Simulation summary

1. tetragonal digallium pentatelluride (Ga$_2$Te$_5$) (I4/m), platinum incorporated on the gallium sublattice (Pt$_\text{Ga}$), 1 out of 8: GGA-PBEsol lattice constant a 7.776 Å, lattice constant c 6.953 Å, mean distance from the doped site to its 4 nearest neighbours 2.592 Å, change in volume per atom -0.481 %
2. Ti3Mo2Pt (P4/mmm): r²SCAN lattice constant a 3.167 Å, lattice constant c 9.355 Å
3. orthorhombic RuNiSi (Pnma): GGA-PBEsol formation energy -0.6 eV/atom
4. tetragonal Hf$_2$CuIn (I4/mmm): GGA-PBEsol (remark: without LO-TO splitting) highest zone-center phonon frequency 181 cm-1
5. rhombohedral SrMoF$_6$ (R$\bar{3}$): HSE density of states within about 0.4 eV of the Fermi level 0.000 states/eV per atom, largest spin moment on one atom 1.288 μB
6. VNi3Se4 (P-43m), Cr substituting for V, 1 in 4: AM05 density of states within about 0.4 eV of the Fermi level 0.877 states/eV per atom, spin polarisation near the Fermi level -0.29 %, net spin moment of the cell 0.193 μB, largest spin moment on one atom 0.026 μB
7. tetragonal Au$_4$Cu (I4/mmm), (101) face, film thickness 5.7 Å: r²SCAN density of states within about 0.2 eV of the Fermi level 0.277 states/eV per atom
8. orthorhombic titanium monoaluminide (TiAl) (Pmma), (010) face, film thickness 9.7 Å: HSE (remark: doubtful: it includes the strain energy of another functional's geometry) surface energy 1.7 J/m2
9. tetragonal Hf$_3$MoRu$_2$ (P4/mmm), (110) face, film thickness 4.5 Å: HSE work function 3.9 eV
10. Hf3Sb (P1), Bi substituting for Sb, 1 in 8: r²SCAN lattice constant a 5.680 Å, lattice constant b 8.418 Å, lattice constant c 8.429 Å, mean distance from the doped site to its 9 nearest neighbours 2.986 Å, change in volume per atom 0.543 %
11. tetragonal MnAuZn$_2$ (I$\bar{4}$m2), (100) face, film thickness 8.0 Å: r²SCAN mean distance to the nearest neighbour 2.688 Å, distance between the film's outermost nuclei 6.282 Å, shortest distance between two atoms 2.660 Å
12. monoclinic Ag$_2$In$_6$Sn (Cm): r²SCAN lattice constant a 16.51 Å, lattice constant b 3.191 Å, lattice constant c 9.258 Å
13. trigonal ZrCo$_2$P$_2$ (P$\bar{3}$m1), (11$\bar{2}$0) face, film thickness 7.3 Å: GGA-PBEsol work function 4.5 eV
14. ThAu$_2$In, (110) thin film, ~12 Å thick: GGA-PBEsol density of states within about 0.2 eV of the Fermi level 0.584 states/eV per atom
15. triclinic Hg$_3$As$_2$Cl$_2$ (P$\bar{1}$), sulfur incorporated on the arsenic sublattice (S$_\text{As}$), 1 out of 10: r2SCAN+D3(BJ) lattice constant a 4.299 Å, lattice constant b 6.029 Å, lattice constant c 8.241 Å, mean distance from the doped site to its 3 nearest neighbours 2.497 Å, change in volume per atom -1.270 %
16. cubic SiN$_2$ (Pa$\bar{3}$), (001) face, film thickness 4.4 Å: WC ionization energy 5.7 eV